{"compound": "Cr3Ge", "space_group": "P6_3/mmc, no. 194", "method": "TASK", "density of states within about 0.2 eV of the Fermi energy [states/eV per atom]": 0.721}
{"compound": "Bi2FeAlO6", "space_group": "P4/mmm, no. 123", "method": "MS0", "density of states within about 0.2 eV of the Fermi energy [states/eV per atom]": 0.167, "spin polarization around the Fermi energy [%]": -99.57, "largest on-site spin moment [μB]": 0.856}